DFT results

[MACE-MPA-0 (machine-learned potential)] LaRhPdBiAs (space group P4/nmm): formation energy = -0.82 eV per atom
[HSE06] NbS (niobium monosulfide) (space group P-6m2) (remark: doubtful: it includes the strain energy of another functional's geometry): formation energy = -1.05 eV per atom